DD-PBE0 on HSE06 geometries predicts that Al on Zr's site next to F on O's site in HfZrO4 (Pc) (polar orthorhombic phase, Hf and Zr in alternate (001) planes, charge -1, spin 1/2, on the O site with 1 Hf and 2 Zr at a mean 2.11 Å, about C1 symmetry, nucleus: Hf with 7 O at 2.05 to 2.25 Å, 3.44 Å from the atom with the most spin) (remark: hardly checked against measurements for such a metal; the isotropic part lacks core polarization) has an isotropic hyperfine coupling constant of ¹⁷⁷Hf of 31.1 MHz and a dipolar ¹⁷⁷Hf hyperfine coupling constant T (A∥ = a_iso + 2T) of -0.78 MHz.